Simulation summary

## FePt (space group Pm-3m)
PBEsol+DMFT results
remark: not the ground state
maximum long-time d-shell magnetic moment in the paramagnetic phase: 2.829 μ_B
maximum instantaneous local moment of a d shell: 2.969 μ_B

## CdPd5Zn2 (space group P42/mmc)
PBEsol+DMFT results
maximum long-time d-shell magnetic moment in the paramagnetic phase: 0.015 μ_B
maximum instantaneous local moment of a d shell: 0.542 μ_B
m*/m_band: 1.005

## Cr3S4 (space group R-3), at 4 GPa
PBEsol+DMFT results
maximum long-time d-shell magnetic moment in the paramagnetic phase: 0.322 μ_B
maximum instantaneous local moment of a d shell: 1.969 μ_B
m*/m_band: 1.286

## cubic Ba2FePbO6 (space group Fm-3m), pressure: 12 GPa
PBEsol+DMFT results
remark: not the ground state
maximum long-time d-shell magnetic moment in the paramagnetic phase: 3.647 μ_B
maximum instantaneous local moment of a d shell: 3.820 μ_B

## CrMo2O8 (space group P-3m1)
PBEsol+DMFT results
maximum long-time d-shell magnetic moment in the paramagnetic phase: 1.903 μ_B
maximum instantaneous local moment of a d shell: 2.290 μ_B

## tetragonal Mo2FePt9 (space group P4/mmm)
PBEsol+DMFT results
maximum long-time d-shell magnetic moment in the paramagnetic phase: 2.865 μ_B
maximum instantaneous local moment of a d shell: 2.990 μ_B

## TiSn2VSe3S5 (space group Pm)
PBEsol+DMFT results
maximum long-time d-shell magnetic moment in the paramagnetic phase: 1.195 μ_B
maximum instantaneous local moment of a d shell: 1.999 μ_B
m*/m_band: 1.992

## ZrV2C (space group Cmcm)
PBEsol+DMFT results
maximum long-time d-shell magnetic moment in the paramagnetic phase: 0.225 μ_B
maximum instantaneous local moment of a d shell: 1.832 μ_B
m*/m_band: 1.244

## orthorhombic CoPt6Ni5 (space group Cmmm)
PBEsol+DMFT results
maximum long-time d-shell magnetic moment in the paramagnetic phase: 1.360 μ_B
maximum instantaneous local moment of a d shell: 1.825 μ_B
m*/m_band: 1.874

## rhombohedral V2O3, shear strain of +1.12% between the [0001] and [11-20] directions
PBEsol+DMFT results
maximum long-time d-shell magnetic moment in the paramagnetic phase: 1.644 μ_B
maximum instantaneous local moment of a d shell: 2.072 μ_B
m*/m_band: 4.942

## orthorhombic Fe3CoNi8 (space group Cmmm)
PBEsol+DMFT results
maximum long-time d-shell magnetic moment in the paramagnetic phase: 2.458 μ_B
maximum instantaneous local moment of a d shell: 2.704 μ_B

## CaNiO3 (space group Pm-3m)
PBEsol+DMFT results
maximum long-time d-shell magnetic moment in the paramagnetic phase: 0.084 μ_B
maximum instantaneous local moment of a d shell: 1.194 μ_B
m*/m_band: 1.092